{"formula": "C9H19ClN2O2S2Si", "sg": "Pc", "xc": "r2SCAN+rVV10", "nearest neighbours (H–C) [Å]": 1.09, "nearest neighbours (C–O) [Å]": 1.28, "nearest neighbours (N–C) [Å]": 1.31, "nearest neighbours (C–S) [Å]": 1.80, "nearest neighbours (Si–O) [Å]": 1.84, "nearest neighbours (H–Cl) [Å]": 2.41}
{"formula": "Co8Ga", "sg": "I4/mmm", "xc": "r²SCAN", "nearest neighbours (Co–Co) [Å]": 2.42, "nearest neighbours (Co–Ga) [Å]": 2.55}
{"formula": "Al2Nb5Sb", "sg": "I4/mcm", "xc": "r²SCAN", "states at Fermi level with spin-orbit coupling [per eV per atom]": 0.28}
{"formula": "Cu4BaSi2", "sg": "Cmmm", "xc": "r²SCAN", "permittivity at 633 nm (ε1)": -2.0, "permittivity at 633 nm (ε2)": 15}